| crystal | symmetry | system | theory | remark | result |
|---|---|---|---|---|---|
| GaVO4 | C2/m | Si on Ga's site, in the growth that favours it most | r²SCAN with HSE06 band edges | further charges may be stable | formation energy with Fermi level at valence band top (charge +1) -1.80 eV; formation energy with Fermi level at valence band top (charge 0) 1.17 eV |
| copper indium titanium telluride Cu3InTiTe4 | P21/m | Ti vacancy defect, in the growth that favours it most | r²SCAN+rVV10 with HSE06 band edges | further charges may be stable; By its imaginary polar vibration the perfect crystal would distort at 0 K, and these numbers are for the undistorted form | formation energy with Fermi level at valence band top (charge +2) 1.93 eV; formation energy with Fermi level at valence band top (charge +1) 1.79 eV; formation energy with Fermi level at valence band top (charge 0) 1.61 eV; formation energy with Fermi level at valence band top (charge -1) 1.97 eV; formation energy with Fermi level at valence band top (charge -2) 2.21 eV; formation energy with Fermi level at valence band top (charge -3) 3.03 eV |
| Mg2(SeO3)F2 | Pnma | H in an interstitial position, in the growth that favours it most | r²SCAN with HSE06 band edges | - | formation energy with Fermi level at valence band top (charge +1) -1.46 eV; formation energy with Fermi level at valence band top (charge 0) 1.70 eV; formation energy with Fermi level at valence band top (charge -1) 5.69 eV |
| K3Ge(OH)S3·H2O | P-1 | Co-for-Ge substitution, in equilibrium with the phases into which the crystal would decompose | r²SCAN with HSE06 band edges | - | formation energy with Fermi level at valence band top (charge +2) 2.05 eV; formation energy with Fermi level at valence band top (charge +1) 1.29 eV; formation energy with Fermi level at valence band top (charge 0) 1.97 eV; formation energy with Fermi level at valence band top (charge -1) 3.78 eV; formation energy with Fermi level at valence band top (charge -2) 6.91 eV; formation energy with Fermi level at valence band top (charge -3) 11.39 eV |
| cadmium zinc selenide Cd3ZnSe4 | P-43m | F-for-Se substitution, in the growth that favours it most | r²SCAN+rVV10 with HSE06 band edges | - | formation energy with Fermi level at valence band top (charge +1) 0.00 eV; formation energy with Fermi level at valence band top (charge -1) 2.96 eV |
| Li2Pt(IO3)6 | P3 | F on O's site, site 3d at 0.22 0.12 0.22, in equilibrium with the phases into which the crystal would decompose | r²SCAN with HSE06 band edges | further charges may be stable | formation energy with Fermi level at valence band top (charge +1) -0.96 eV |
| Ge4Se9 | Pca21 | As-for-Se substitution, site 4a at 0.15 0.3 0.09, in the growth that favours it most | r²SCAN+rVV10 with HSE06 band edges | - | formation energy with Fermi level at valence band top (charge +1) 0.88 eV; formation energy with Fermi level at valence band top (charge 0) 1.53 eV; formation energy with Fermi level at valence band top (charge -1) 2.89 eV |
| copper mercury aluminum sulfide CuHg2AlS4 | I-4 | F-for-S substitution, in the growth that favours it most | r²SCAN with HSE06 band edges | - | formation energy with Fermi level at valence band top (charge +1) 0.35 eV; formation energy with Fermi level at valence band top (charge -1) 2.44 eV |
| HgZn2Te3 | Cc | Hg on Zn's site, site 4a at 0.0 0.25 0.5, in the growth that favours it most | r²SCAN+rVV10 with HSE06 band edges | - | formation energy with Fermi level at valence band top (charge 0) 0.04 eV |
| Mg2CdSeS2 | Cmc21 | Mg on Cd's site, in the growth that favours it most | r²SCAN+rVV10 with HSE06 band edges | Its formation energy is below zero at every Fermi level, so either the crystal takes up this defect in bulk, or a competing phase that would limit it isn't listed | formation energy with Fermi level at valence band top (charge 0) -0.12 eV |
| barium calcium aluminum arsenide Ba2CaAl2As4 | C2/m | Al-on-Ca antisite defect, in the growth that favours it most | r²SCAN+rVV10 with HSE06 band edges | - | formation energy with Fermi level at valence band top (charge +1) 0.42 eV; formation energy with Fermi level at valence band top (charge 0) 1.24 eV |
| cubic diamond (carbon) | - | W in an interstitial position, in the growth that favours it most | r²SCAN with HSE06 band edges | - | formation energy with Fermi level at valence band top (charge +2) 20.93 eV; formation energy with Fermi level at valence band top (charge +1) 22.11 eV; formation energy with Fermi level at valence band top (charge 0) 23.03 eV; formation energy with Fermi level at valence band top (charge -1) 26.85 eV; formation energy with Fermi level at valence band top (charge -2) 31.59 eV |